First-principles data

| compound | case | method | remark | energy relative to the polar form [meV per 5-atom cell] |
|---|---|---|---|---|
| α-In2Se3-type monolayer AlGaSe3 (Se-Al-Se-Ga-Se, bottom to top) | the polar form is the one with its fourfold metal below, in a form that is polar, but stacked as AbBaC, on its own relaxed lattice | DFT (LDA) | not checked against measurements | -2.66 |